Calculated properties

formula  space group  functional  result
NaSrTeI  R3m  DFT-PBEsol  lowest Γ-point phonon frequency excluding acoustic modes (imaginary reported as negative) 58.04 cm⁻¹; average electronic part of the relative permittivity 4.630; directionally averaged lattice thermal conductivity κL at 300 K 0.908 W/m-K; phonon thermal conductivity perpendicular to the c-axis at 300 K 1.081 W/m-K; phonon thermal conductivity along the c-axis at 300 K 0.563 W/m-K; mean phonon thermal conductivity κph at 300 K, excluding phonon-isotope scattering 0.910 W/m-K
RbAgO₂  C2/c  DFT (LDA)  calculated direct band gap 1.327 eV